DFT results

| crystal | space group | system | theory | E_vac − EF [eV] |
|---|---|---|---|---|
| SrMgGe(101) slab | Pnma | - | r2SCAN | 2.42 |
| NiCuAl | P4mm | (110) surface, no spin | r2SCAN | 4.81 |